DFT results

At the RPBE//r2SCAN+rVV10 level, the etch step (*Si)GeCl3 + *Ge-Cl → *Si + *Ge + GeCl4(g) (GeCl4 leaving, with a neighbour's Cl; once the site has reacted with 2 Cl2) on Cl-covered Si0.5Ge0.5(100) surface (2×1, 1 Cl on each dimer atom) (at the Ge that starts bonded to Cl at 2.18, Cl at 2.18, Cl at 2.19, Cl at 2.78 and Si at 2.53 Å, whose 2.53 Å bond breaks, 1.22 nm² cell) (remark: r2SCAN+rVV10 missed its lab check on barriers; a higher saddle may lie on the way; includes the strain of a crowded layer; may include the relief of strain in an etched pit; one random arrangement of the alloy; the saddle covers only a later part of the step; the saddle covers only part of the step) shows an Ea,rev (from adsorbed products) of 1.06 eV.
According to HISS, a Si_3≡Si• centre near the interface of SiO2 on Si0.75Ge0.25(001) strained to Si (0.8 Å into the Si0.75Ge0.25 from interface 2, total charge +1, reaction: Si-F → bare Si + F in a nearby bond) (remark: one path at one site in one model; the products have a lower arrangement; not checked against measurements) has a reverse activation energy of 1.24 eV.
According to HISS, dangling bond on a silicon atom with two Si and one O nearest neighbors, in the vicinity of the Al2O3/Si(001) interface (0.6 Å into the Si from interface 2, the lower (001) face of Si against Al2O3, total charge 0, reaction: Si• + HF → Si-F + H) (remark: one path at one site in one model; the released atom ends up bonded, not free; an end point may not be fully relaxed; more than one step, with one saddle converged; not checked against measurements) has a reverse activation energy of 2.00 eV.
At the r2SCAN+rVV10 level, the etch step CH2F2(g) → CH2F (on 1 Cu) + F (on 1 Cu), with the surface's Cu-Cu and Cu-Cu formed (CH2F2 breaking its C-F bond) on bare Cu2O(111) (1.24 nm² cell) (remark: not checked against measurements; a higher saddle may lie on the way; the saddle covers only a later part of the step; the saddle covers only part of the step; the surface is metastable, as it has a lower form) shows a reverse activation energy of 0.98 eV.
At the r2SCAN+rVV10 level, the reaction MoO2Cl2 → MoO2Cl* + Cl* (dissociative adsorption) on bare p(2×2) reconstruction of Ge(100), dimers buckled (1.28 nm² surface cell) (remark: this method missed its lab check on barriers; its electronic state is in doubt) shows a reverse activation energy of 0.52 eV.
At the RPBE//r2SCAN+rVV10 level, the etch step (*O)4Si + H2O(g) → (*O)3Si(OH) + *OH (H2O breaking the Si-O back bond) on bare siloxane-reconstructed α-quartz SiO2(0001) (1.44 nm² surface cell) (remark: r2SCAN+rVV10 missed its lab check on barriers; a higher saddle may lie on the way; any barrier to the etchant's arrival is left out) shows a reverse activation energy of 0.66 eV.
According to r2SCAN+rVV10, the reaction SiH(NMe2)3 → SiH(NMe2)2* + NMe2* (dissociative adsorption) on Si(100)-p(2×2) buckled-dimer surface, adsorbate-free (1.18 nm² supercell) (remark: this method missed its lab check on barriers; other bonds change too) has a reverse activation energy of 1.29 eV.
According to DFT-r2SCAN, an O vacancy near the interface of amorphous Al2O3 on amorphous SiO2 (0.9 Å into the amorphous SiO2 from interface 1, total charge 0, reaction: Si-Si + a free H atom → Si• + H-Si, or a bridge of H) (remark: one path at one site in one model; not checked against measurements) has a reverse activation energy of 0.39 eV.
At the DFT-HSE06 level, an unsaturated bond on a Si atom bonded to three other Si atoms, close to the interface of HfSiO4 on Si(001) (0.6 Å into the Si from interface 1, the upper (001) face of Si against HfSiO4, total charge +1, reaction: Si-H + H in a bond of the channel → bare Si + H2) (remark: one path at one site in one model; the H2 is bound to the site; this method missed its lab check) shows a reverse activation energy of 0.50 eV.
At the HSE06-D3(BJ)//r2SCAN+rVV10 level, the etch step *TiF + *O + HF(g) + HF(g) → *TiF-F + *O-H + HF(g) (HF splitting its H-F bond over TiF and O, with a second HF as the proton's relay) on fluorinated anatase TiO2(001), with 4.7 terminal F per nm² (1.28 nm² cell) (remark: not checked against measurements; a higher saddle may lie on the way; the saddle covers only a later part of the step; the saddle covers only part of the step) shows an energy barrier of the back reaction from an intermediate of 0.80 eV.
At the DFT-HSE06 level, the Si DB (back-bond neighbors: 1 Ge, 1 O, 1 Si) near the SiO2/strained Si0.5Ge0.5(001) interface (in-plane lattice constant of Si) (0.7 Å into the Si0.5Ge0.5 from interface 2, total charge 0, reaction: Si-H + H′2 → Si-H′ + HH′) (remark: one path at one site in one model; the products have a lower arrangement; this method missed its lab check) shows a reverse activation energy of 1.47 eV.
At the ωB97M-V//r2SCAN+rVV10 level, the ligand transfer O* + PF5 → O-PF4* + F*, which hands F to a top Mg atom (originally bonded to 5 O) on bare MgO(100) (1.41 nm² cell) (remark: not checked against measurements; a higher saddle may lie on the way; a lower path may exist; includes a rearrangement of the surface; the saddle covers only part of the step; the saddle may be that of another motion) shows a reverse activation energy of 0.24 eV.